{"formula": "monoclinic Bi₂Y₂Se₃Te₃", "sg": "Cm, No. 8", "case": "sheet, 2 layers", "xc": "DFT-LDA", "remark": "doubtful", "ionization potential [eV]": 3.81}
{"formula": "(100)-oriented tetragonal YOCl surface", "case": "3.9 Å film", "xc": "DFT (PBE)", "ionization potential [eV]": 7.22}
{"formula": "Ag2Se", "sg": "Cmcm", "case": "(100) surface, 6.9 Å film", "xc": "HSE06@PBE", "ionization potential [eV]": 5.82}
{"formula": "(001)-oriented scheelite ZrGeO₄ surface", "case": "8.0 Å film", "xc": "PBE0@PBE", "ionization potential [eV]": 9.20}